{"compound": "RbK2ScI6", "space_group": "R3, No. 146", "method": "r²SCAN+rVV10", "atomic volume [Å³ per atom]": 45}
{"compound": "ordered CuInTe0.5S1.5", "space_group": "C2, No. 5", "method": "r²SCAN", "atomic volume [Å³ per atom]": 23}
{"compound": "MgMn2Br6", "space_group": "C2/m", "method": "r²SCAN+U+rVV10", "total magnetic moment per atom [Bohr magnetons per atom]": 0.0}
{"compound": "BaSnS2", "space_group": "Pm", "method": "r²SCAN+rVV10", "bandgap pressure coefficient αP [meV/GPa]": -10.2, "theoretical band-gap deformation potential dE_g/d ln V [eV]": 0.42, "theoretical rate of change of the minimum vertical gap with the natural logarithm of volume [eV]": 0.40, "bulk modulus B [GPa]": 41.8}